First-principles data

Fe17Ni12 in I-43m; r²SCAN; bulk modulus 187 GPa